SevenNet-l3i5 (machine-learned potential) run on TiHf4CN4 [R3m, rhombohedral], +0.75% uniaxial strain parallel to [11-20] finished: average volume per atom = 11 Å³/atom
PBE run on CrW2O9 [Cmmm, orthorhombic] finished: average volume per atom = 15 Å³/atom